DFT results

With transition-state theory on RPBE, we obtain for a single Ta adatom at a close-packed step of fcc Co(100) (remark: the same calculation in r2SCAN+rVV10 missed its lab check on barriers; the adatom is metastable, as it's lower once it enters or rearranges the surface; the prefactor is assumed, and may be tenfold off) an exchange-mediated step-descent rate per path, 25 °C of 970 s⁻¹, an exchange-mediated step-descent rate per path, 100 °C of 69000 s⁻¹, an exchange-mediated step-descent rate per path, 250 °C of 8.9e+06 s⁻¹ and an exchange-mediated step-descent rate per path, 400 °C of 1.3e+08 s⁻¹. Calculations on the reaction chd* → cyclo[CH2CHCHCHCHCH]* + H* on Rh(111) precovered with 1.9 (MeCp) per nm² (1.57 nm² cell, chd: 1,3-cyclohexadiene) with optB88-vdW//rev-vdW-DF2 (remark: the same calculation in rev-vdW-DF2 missed its lab check on clean surfaces' barriers; any barrier to entering the layer is left out; the saddle is mainly another motion than the bond's breaking) yield a transition-state energy relative to the gas-phase reactant of -1.70 eV. With r2SCAN meta-GGA, we obtain for Re in the symmetric tilt Σ3(112)/[1-10] GB of fcc Cu (one solute atom per 0.63 nm²) (remark: this method missed its lab check) a min E_seg vs. substitutional solute in bulk Cu (E_seg < 0: segregation favored) of -0.15 eV. With r2SCAN+rVV10 + harmonic transition-state theory on rescaled rev-vdW-DF2 geometries and vibrations, we obtain for in-diffusion of H at Mo/Si-terminated tetragonal MoSi2(110) (1.9 H atoms/nm², from its most stable site up to 2.15 Å deep to that 2.15 to 4.3 Å deep, no tunneling) (remark: not checked against measurements) a log10 k (k in s⁻¹) at 200 °C of 6.5, a log10 k (k in s⁻¹) at 300 °C of 7.7 and a log10 k (k in s⁻¹) at 400 °C of 8.5. Calculations on the etch step (*Si)(*SiH)SiF2 + F(g) → (*Si)SiF3 + *SiH• (F• breaking the Si-Si chain bond; once the site has reacted with 1 HF) on Si(110), with one H on each top Si atom (1.25 nm² cell) with r2SCAN+rVV10 (remark: its k-points omit Γ, so the gap may be too wide) yield a vacuum-aligned HOMO level of the starting slab of -5.50 eV and an E_LUMO − E_vac of the slab before reaction of -3.45 eV. With DFT (PBEsol), we obtain for the open step along [11-2] on the Ti-ended (111) surface of TiN (space group Fm-3m) (unreconstructed, one layer high, from the vicinal (375) surface with terraces 7.4 Å wide, second lowest-energy edge termination in PBEsol at midway chemical potentials, whose least coordinated atom is Ti with 2 neighbours, stoichiometric, for the Ti atom with 5 neighbours within 2.53 Å) an outward displacement from the bulk position normal to the vicinal surface of -0.04 Å, an average bond length change relative to bulk of -0.5 % and an occupied d-band center relative to the Fermi level of -3.18 eV. Calculations on a Ni_La center in A-type La2O3 (net spin 4 μB at charge +1 and 3 μB at charge 0) with HISS (remark: the same atoms are lower as another defect; the host itself traps this carrier about as well; this method missed its lab check) yield a trap level Et − Ev (+/0) of 1.26 eV and a trap depth Ec − Et (+/0) of 4.64 eV. Calculations on the oxidation of the Ge–Si bond in Ge(OH)3-SiH3 (a cluster model of SiGe) by aqueous H2O2 in the presence of F⁻ (3 further explicit waters, etchant at 1 mol/L, its parts already together, multistep oxidation) with LC-ωPBE-D3(BJ)/SMD//B3LYP-D4 (remark: this method missed its lab check) yield a Gibbs free energy of the reactant complex relative to the separated reactants at 25 °C of 12.0 kJ/mol, a Gibbs free energy change at 25 °C from the separated reactants to transition state 1 (Si-F bond-forming step) of 42.6 kJ/mol, a Gibbs free energy change from the isolated reactants to the first intermediate, in which the bond remains intact, at 25 °C of 26.3 kJ/mol, a Gibbs free energy change ΔG on going from the separated reactants to the second TS (Ge–Si scission) at 25 °C of 45.7 kJ/mol, a second-intermediate free energy ΔG measured from the separate reactants at 25 °C (bond ruptured, nothing bound in its place) of 7.7 kJ/mol and a Gibbs free energy of TS3 (Si–O bond formation with H transfer) relative to the separated reactants at 25 °C of 24.0 kJ/mol.